Calculated properties

Formula, Space group, Case, Method, Result
HfTi2N3, "Immm, orthorhombic", -, DFT (r2SCAN), nearest-neighbour Ti–N distance 2.12 Å; nearest-neighbour Hf–N distance 2.17 Å
Ba2SrY2Cu2PtO10, C2/m, at 300 K, DFT (r2SCAN), median mean free path of heat carriers 22 nm; median speed of heat-carrying phonons 2.4 km/s; κ-weighted median phonon relaxation time 8.8 ps
SrYScTe4, "P2/m, monoclinic", -, r²SCAN+rVV10 and r²SCAN, effective LO phonon energy ħω_LO 25 meV
ScSn2, "I41/amd, tetragonal", -, DFT (r2SCAN), F_vib(50 K) 23 meV/atom; F_vib(100 K) 17 meV/atom; F_vib(200 K) -7 meV/atom; F_vib(298 K) -43 meV/atom; F_vib(600 K) -197 meV/atom; F_vib(1000 K) -461 meV/atom